| Crystal | Space group | Case | Functional | Result |
|---|---|---|---|---|
| BaCo9As3P2 | P6_3/mmc | - | DFT-PBE | net magnetic moment 0.00 μB/atom |
| Pb2HfTiO6 | P4mm | - | TASK | calculated band gap 3.40 eV |
| CrTiSiN | R3m | +2% biaxial strain parallel to (0001), zero out-of-plane strain | DFT-PBEsol | density of states within about 0.2 eV of the Fermi level 0.895 states/eV per atom; mean Fermi velocity 2.187 10⁵ m/s; spin polarisation near the Fermi level 4.98 %; largest spin moment on one atom 0.679 μB; energy relative to the unstrained cell 9.604 meV/atom; mean in-plane stress, positive in tension 7.131 GPa |
| InAl3S6 | Cm | - | MACE-MPA-0 (machine-learned potential) | formation energy -0.90 eV/atom |